First-principles data

Formula  Case  Functional  Remark  min. E_f over sites (charge state +2) [eV]  min. E_f over sites (charge state 0) [eV]
oxygen vacancy (V_O) in amorphous InGaZnO4 quenched at 3 K/ps  168-atom sample no. 2, Fermi level at the conduction band minimum, against ½O2  HSE06  a learned potential made the glass; not checked against measurements  2.28  2.79